Calculated properties

## B2 nickel monoaluminide (space group #221)
LDA results
density of states within about 0.4 eV of the Fermi level: 0.425 states/eV per atom

## rocksalt potassium hydride, Na at the K position, 1 in 16
r2SCAN results
substitution energy: 0.26 eV

## CaPtH4 (001) surface (space group #71), 10.2 Å film
LDA results
remark: doubtful: it includes the strain energy of another functional's geometry
surface energy: 0.33 J/m²

## MgMnAu2, (110) thin film, about 9 Å thick, with Zn for the outermost Mg
HSE06 results
remark: doubtful
density of states within about 0.2 eV of the Fermi level: 0.317 states/eV per atom
spin polarisation near the Fermi level: -14.79 %

## In2GaAl3P6 (space group #5), neutral P vacancy (next to 2 Al and 2 In), 36-atom cell
r2SCAN results
mean outward shift of the defect site's first shell of neighbours: -0.139 Å
largest shift of a host atom: 0.504 Å

## tungsten dinitride (10-11) surface (space group #181), 11.9 Å film
optB88-vdW results
remark: doubtful: the gap is so narrow that the bands may be crossed or inverted
calculated smallest direct gap: 0.031 eV

## TiZrTaSe6, Sn substituting for Ti in a sheet, 1 in 4
r2SCAN results
work function: 5.13 eV

## Nb7ReRh8 (space group #69), close pair
r²SCAN+SOC results
remark: doubtful: it includes the strain energy of another functional's geometry
interaction energy of the pair (negative for attraction): 0.481 eV

## ScRuIn (110) surface (space group #107), 9.5 Å film
vdW-DF3-opt1 results
remark: doubtful: it includes the strain energy of another functional's geometry
surface energy: 1.66 J/m²

## D023 MgAg3 (100) surface (space group #139), 10.2 Å film
HSE06 results
remark: doubtful
density of states within about 0.2 eV of the Fermi level: 0.312 states/eV per atom

## MgSiO3 post-perovskite (space group Cmcm), Be substituting for Mg, 1 in 6
r2SCAN results
calculated widest gap near the Fermi level: 5.747 eV
calculated gap between filled and empty levels: 5.747 eV
experimental value: undoped MgSiO3 (enstatite, Pbca): band gap 8.8 eV (300 K, normal-incidence specular reflectance)

## LaPt2ZnSi (space group P4/nmm), (100) surface, 8.4 Å film
r²SCAN+SOC results
work function: 3.67 eV